Compound & Symmetry & Theory & Result \\
\hline
hexagonal strontium tin nitride (Sr$_3$SnN) & P6$_3$/mmc, hexagonal & r2SCAN+rVV10 & enthalpy of formation -0.8 eV per atom \\
monoclinic gallium iridium chloride (GaIrCl$_6$) & C2, monoclinic & r2SCAN+rVV10 shifted to the HSE06 gap & refractive index at 589 nm normal to the ab plane 2.00; n$_a$(589 nm) 2.13; real part of the refractive index for E ∥ b at 589 nm 2.13 \\
monoclinic chromium titanium oxide (CrTiO$_4$) & P2/c, monoclinic & r2SCAN+U & bulk modulus divided by modulus of rigidity 2.25; longitudinal speed of sound 9.11 km/s; speed of sound (transverse waves) 4.82 km/s; v$_m$ 5.38 km/s; θ$_{Debye}$ 748 K; minimum phonon thermal conductivity 2.3 W m-1 K-1 \\
rhombohedral intermetallic Zr$_2$FeCo$_3$ & R$\bar{3}$m, rhombohedral & DFT-r2SCAN & bare conduction-electron plasma energy E$_p$ 3.19 eV; minimum unscreened plasma energy over polarizations 3.10 eV; energy of the lowest plasmon mode 16.54 eV; absorptance averaged over the solar spectrum in the opaque limit 39 %; visible light transmittance of a 10 nm film 15 %; energy width ΔE of the hyperbolic window 0.00 eV \\
tetragonal intermetallic Ti$_2$Pd$_2$In & P4/mbm, tetragonal & DFT-r2SCAN & bare conduction-electron plasma energy E$_p$ 3.66 eV; minimum unscreened plasma energy over polarizations 2.59 eV; energy of the lowest plasmon mode 12.39 eV; localized surface plasmon resonance quality factor −ε$_1$/ε$_2$ at 633 nm 0.11; absorptance averaged over the solar spectrum in the opaque limit 41 %; visible light transmittance of a 10 nm film 20 % \\
Zn2MnTe3 & Cc & r2SCAN+rVV10 & elastic tensor component C$_{11}$ 79.2 GPa; elastic tensor component C$_{12}$ 36.8 GPa; elastic tensor component C$_{13}$ 30.8 GPa; elastic tensor component C$_{22}$ 79.3 GPa; elastic tensor component C$_{23}$ 30.7 GPa; elastic tensor component C$_{33}$ 82.1 GPa \\
cubic europium copper iron oxide (EuCu$_3$Fe$_4$O$_{12}$) & Im$\bar{3}$, cubic & r2SCAN+U & average Bader volume of Eu 13.9 Å³; average Bader volume of Cu 9.1 Å³; average Bader volume of Fe 7.3 Å³; average Bader volume of O 11.0 Å³ \\
cubic intermetallic AuBi$_2$ & Fm$\bar{3}$m, cubic & r2SCAN+rVV10 & average Bader volume of Au 25.6 Å³; average Bader volume of Bi 29.8 Å³ \\